Simulation summary

Compound	Space group	Functional	Remark	Surface energy [J/m2]
(041) CaMnB4 surface	Pbam, No. 55	r²SCAN	-	2.05
(101) CaLaAgSe3 surface	Pnma, No. 62	r²SCAN	may be polar	0.74
(131) SrFe2O4 surface	Cmc21, No. 36	r²SCAN	perhaps lowered by a distortion	1.24
(20-21) TlAlO3 surface	P63/mmc, No. 194	r²SCAN	may be polar	0.96